Simulation summary

With r2SCAN+rVV10, we obtain for triclinic C30H26Co3O16 (P-1) a mean Bader charge (Co) of 1.44 e, a mean Bader charge (H) of 0.29 e, a mean Bader charge (C) of 0.27 e and a mean Bader charge (O) of -1.24 e.

Calculations on tetragonal Rh2ZrGa (I4/mmm) with r²SCAN yield a mean Bader charge (Rh) of -0.96 e, a mean Bader charge (Zr) of 1.70 e and a mean Bader charge (Ga) of 0.23 e.

With r²SCAN, we obtain for Zr2NbIr9 (P4/mmm) a mean Bader charge (Zr) of 1.86 e, a mean Bader charge (Nb) of 1.67 e and a mean Bader charge (Ir) of -0.60 e.

Calculations on HfZrTiNi4As4 (Pm) with r²SCAN yield a mean Bader charge (Hf) of 1.68 e, a mean Bader charge (Zr) of 1.65 e, a mean Bader charge (Ti) of 1.40 e, a mean Bader charge (Ni) of -0.20 e and a mean Bader charge (As) of -0.99 e.

Calculations on cubic CuCo5Se8 (F-43m) with r²SCAN yield a mean Bader charge (Cu) of 0.44 e, a mean Bader charge (Co) of 0.61 e and a mean Bader charge (Se) of -0.43 e.

With r²SCAN, we obtain for Pd14CuSi (Amm2) a mean Bader charge (Pd) of -0.09 e, a mean Bader charge (Cu) of 0.31 e and a mean Bader charge (Si) of 0.92 e.

With r²SCAN, we obtain for monoclinic AcBeThN3 (P2_1/m) a mean Bader charge (Be) of 1.69 e, a mean Bader charge (Ac) of 2.02 e, a mean Bader charge (Th) of 2.38 e and a mean Bader charge (N) of -2.03 e.

Calculations on CsCeBeSe4 (P21/m) with r2SCAN+rVV10 yield a mean Bader charge (Cs) of 0.80 e, a mean Bader charge (Ce) of 1.85 e, a mean Bader charge (Be) of 1.62 e and a mean Bader charge (Se) of -1.07 e.

With r²SCAN, we obtain for monoclinic Zr2Ni6Cu (C2/m) a mean Bader charge (Zr) of 1.61 e, a mean Bader charge (Ni) of -0.48 e and a mean Bader charge (Cu) of -0.33 e.

With r2SCAN+rVV10, we obtain for monoclinic Ag2TeSe2S (Cc) a mean Bader charge (Ag) of 0.39 e, a mean Bader charge (Te) of 0.94 e, a mean Bader charge (Se) of -0.51 e and a mean Bader charge (S) of -0.69 e.

Calculations on trigonal BaSrVF6 (P-31c) with r2SCAN+U yield a mean Bader charge (Ba) of 1.75 e, a mean Bader charge (Sr) of 1.71 e, a mean Bader charge (V) of 1.61 e and a mean Bader charge (F) of -0.84 e.

Calculations on AsPS4 (P-1) with r2SCAN+rVV10 yield a mean Bader charge (As) of 0.96 e, a mean Bader charge (P) of 1.63 e and a mean Bader charge (S) of -0.65 e.

Calculations on orthorhombic Y6C4Te (Cmcm) with r²SCAN yield a mean Bader charge (Y) of 1.73 e, a mean Bader charge (C) of -2.22 e and a mean Bader charge (Te) of -1.50 e.

Calculations on trigonal RbHgUCl6 (P-31c) with r2SCAN+rVV10 yield a mean Bader charge (Rb) of 0.91 e, a mean Bader charge (Hg) of 0.11 e, a mean Bader charge (U) of 2.48 e and a mean Bader charge (Cl) of -0.58 e.

With r²SCAN, we obtain for tetragonal Mn3Pt12Ag (P4/mmm) a mean Bader charge (Mn) of 1.13 e, a mean Bader charge (Pt) of -0.31 e and a mean Bader charge (Ag) of 0.33 e.

Calculations on monoclinic KErP2S7 (P2_1/c) with r²SCAN yield a mean Bader charge (K) of 0.86 e, a mean Bader charge (Er) of 2.00 e, a mean Bader charge (P) of 1.65 e and a mean Bader charge (S) of -0.88 e.

Calculations on Pd6Pt2Ge (P-1) with r²SCAN yield a mean Bader charge (Pd) of -0.02 e, a mean Bader charge (Pt) of -0.26 e and a mean Bader charge (Ge) of 0.64 e.

Calculations on monoclinic Bi5Sb2O12 (C2/m) with r²SCAN yield a mean Bader charge (Bi) of 1.92 e, a mean Bader charge (Sb) of 2.83 e and a mean Bader charge (O) of -1.27 e.

Calculations on monoclinic Ta5Mo2 (C2/m) with r²SCAN yield a mean Bader charge (Ta) of 0.19 e and a mean Bader charge (Mo) of -0.48 e.

Calculations on trigonal CsPr(SeO4)2 (P-3) with r²SCAN yield a mean Bader charge (Cs) of 0.92 e, a mean Bader charge (Pr) of 2.39 e, a mean Bader charge (Se) of 3.01 e and a mean Bader charge (O) of -1.17 e.

Calculations on Y6AgGe2S14 (P1) with r²SCAN yield a mean Bader charge (Ag) of 0.48 e, a mean Bader charge (Y) of 2.05 e, a mean Bader charge (Ge) of 1.44 e and a mean Bader charge (S) of -1.12 e.

Calculations on SrCaAu2Ge2 (P-3m1) with r²SCAN yield a mean Bader charge (Sr) of 1.44 e, a mean Bader charge (Ca) of 1.46 e, a mean Bader charge (Au) of -1.07 e and a mean Bader charge (Ge) of -0.38 e.

With r2SCAN+rVV10, we obtain for orthorhombic La2MgN (Imma) a mean Bader charge (La) of 1.27 e, a mean Bader charge (Mg) of -0.74 e and a mean Bader charge (N) of -1.80 e.

With r²SCAN, we obtain for cubic ScHfMo4 (F-43m) a mean Bader charge (Sc) of 1.53 e, a mean Bader charge (Hf) of 1.31 e and a mean Bader charge (Mo) of -0.71 e.